Be2GeSiN4 [I-4] / the study of doping limits (r2SCAN, against HSE06's band edges) / n-type doping limit below the conduction-band bottom 1.26 eV / p-type doping limit above the valence-band top 1.37 eV
α-GeSe / the study of doping limits (r2SCAN+rVV10, against HSE06's band edges) / n-type doping limit below the conduction-band bottom 0.45 eV
monoclinic Ag2In2Se3S [C2] / the study of doping limits (r2SCAN, against HSE06's band edges) / n-type doping limit below the conduction-band bottom -0.25 eV / p-type doping limit above the valence-band top 0.01 eV
monoclinic BiCuO2 [P21/m] / the study of doping limits (r2SCAN, against HSE06's band edges) / n-type doping limit below the conduction-band bottom 0.09 eV / p-type doping limit above the valence-band top -0.01 eV
enargite-type Cu3PSe4 / the study of doping limits (r2SCAN, against HSE06's band edges) / n-type doping limit below the conduction-band bottom 0.59 eV / p-type doping limit above the valence-band top -1.06 eV
cubic Zr6Tl2O [Fm-3m] / the study of doping limits (r2SCAN, against HSE06's band edges) / n-type doping limit below the conduction-band bottom -0.45 eV / p-type doping limit above the valence-band top -0.18 eV
orthorhombic PbGeS2 [Pmc21] / the study of doping limits (r2SCAN+rVV10, against HSE06's band edges) / n-type doping limit below the conduction-band bottom 0.34 eV
zincblende BeSe / the study of doping limits (r2SCAN, against HSE06's band edges) / n-type doping limit below the conduction-band bottom 0.39 eV / p-type doping limit above the valence-band top -0.69 eV
trigonal ErCu2ScTe4 [P3m1] / the study of doping limits (r2SCAN+rVV10, against HSE06's band edges) / n-type doping limit below the conduction-band bottom 1.04 eV
rhombohedral BiScTe3 [R3m] / the study of doping limits (r2SCAN+rVV10, against HSE06's band edges) / n-type doping limit below the conduction-band bottom 0.67 eV / p-type doping limit above the valence-band top -0.32 eV / higher doping limit 0.67 eV
monoclinic Sr2P2S6 [P21/c] / the study of doping limits (r2SCAN, against HSE06's band edges) / n-type doping limit below the conduction-band bottom 1.25 eV
monoclinic Tl2CdBr8 [C2/m] / the study of doping limits (r2SCAN+rVV10, against HSE06's band edges) / n-type doping limit below the conduction-band bottom 0.15 eV / p-type doping limit above the valence-band top 1.10 eV
rhombohedral KHoTe2 [R-3m] / the study of doping limits (r2SCAN+rVV10, against HSE06's band edges) / n-type doping limit below the conduction-band bottom -0.74 eV / p-type doping limit above the valence-band top -0.44 eV
CaSc2O4 [Pnma] / the study of doping limits (r2SCAN, against HSE06's band edges) / n-type doping limit below the conduction-band bottom -0.02 eV / p-type doping limit above the valence-band top 0.65 eV
monoclinic CaV2O6 [C2/m] / the study of doping limits (r2SCAN, against HSE06's band edges) / n-type doping limit below the conduction-band bottom 0.44 eV / p-type doping limit above the valence-band top 1.96 eV
tetragonal In2AsP [I-42d] / the study of doping limits (r2SCAN, against HSE06's band edges) / n-type doping limit below the conduction-band bottom -1.15 eV / p-type doping limit above the valence-band top -0.51 eV
monoclinic HgZn2Se3 [Cc] / the study of doping limits (r2SCAN+rVV10, against HSE06's band edges) / n-type doping limit below the conduction-band bottom -0.10 eV / p-type doping limit above the valence-band top -0.30 eV
T2-MgAl2C2 [P-3m1] / the study of doping limits (r2SCAN+rVV10, against HSE06's band edges) / n-type doping limit below the conduction-band bottom 0.20 eV / p-type doping limit above the valence-band top -0.13 eV
rhombohedral HoH2I [R-3m] / the study of doping limits (r2SCAN+rVV10, against HSE06's band edges) / n-type doping limit below the conduction-band bottom -0.24 eV / p-type doping limit above the valence-band top 0.54 eV
tetragonal Al2GeSe [I-42d] / the study of doping limits (r2SCAN+rVV10, against HSE06's band edges) / n-type doping limit below the conduction-band bottom 0.24 eV / p-type doping limit above the valence-band top 0.36 eV / lower doping limit 0.24 eV
triclinic CuIn3Se5 [P1] / the study of doping limits (r2SCAN+rVV10, against HSE06's band edges) / n-type doping limit below the conduction-band bottom -0.21 eV / p-type doping limit above the valence-band top 0.30 eV
tetragonal Ag2InGaTe4 [I-4] / the study of doping limits (r2SCAN, against HSE06's band edges) / n-type doping limit below the conduction-band bottom 0.13 eV / p-type doping limit above the valence-band top -0.15 eV / lower doping limit -0.15 eV
MgCd7O8 [P3m1] / the study of doping limits (r2SCAN, against HSE06's band edges) / n-type doping limit below the conduction-band bottom -2.10 eV
Ti3Sn7O20 [Cmmm] / the study of doping limits (r2SCAN, against HSE06's band edges) / n-type doping limit below the conduction-band bottom -0.428 eV / p-type doping limit above the valence-band top 1.01 eV
rhombohedral In7Te10 [R32] / the study of doping limits (r2SCAN+rVV10, against HSE06's band edges) / n-type doping limit below the conduction-band bottom 0.235 eV
monoclinic Ag2CdSiTe3S [Cm] / the study of doping limits (r2SCAN+rVV10, against HSE06's band edges) / n-type doping limit below the conduction-band bottom 0.76 eV / p-type doping limit above the valence-band top 0.04 eV
orthorhombic CdSO4 [Cmcm] / the study of doping limits (r2SCAN, against HSE06's band edges) / n-type doping limit below the conduction-band bottom 0.75 eV / p-type doping limit above the valence-band top 0.81 eV
CaIn2P2 [P63/mmc] / the study of doping limits (r2SCAN, against HSE06's band edges) / n-type doping limit below the conduction-band bottom -0.01 eV / p-type doping limit above the valence-band top -1.16 eV
trigonal AlGeO3 [P-31m] / the study of doping limits (r2SCAN, against HSE06's band edges) / n-type doping limit below the conduction-band bottom 0.89 eV / p-type doping limit above the valence-band top 2.06 eV
tetragonal CuGaGeTe4 [I-4] / the study of doping limits (r2SCAN+rVV10, against HSE06's band edges) / n-type doping limit below the conduction-band bottom 0.17 eV / p-type doping limit above the valence-band top 0.05 eV / lower doping limit 0.05 eV
tetragonal Cu2GaAlSe4 [I-4] / the study of doping limits (r2SCAN, against HSE06's band edges) / n-type doping limit below the conduction-band bottom 0.75 eV / p-type doping limit above the valence-band top -0.28 eV
orthorhombic perovskite CaTiO3 / the study of doping limits (r2SCAN, against HSE06's band edges) / n-type doping limit below the conduction-band bottom -1.00 eV